interstitial H near the interface of Al2O3 on In0.5Ga0.5As(110), 0.3 Å into the amorphous Al2O3 from interface 2, the lower (110) face of In0.5Ga0.5As against Al2O3, bonded to 1 As at charge +1, bonded to 1 As at charge -1 by HISS (remark: one site in one model; one charge is only metastable; includes a wider rearrangement of the stack; the same calculation in HSE06 missed its lab check) → energy of the 0/-1 transition level relative to the valence-band edge of In0.5Ga0.5As 1.21 eV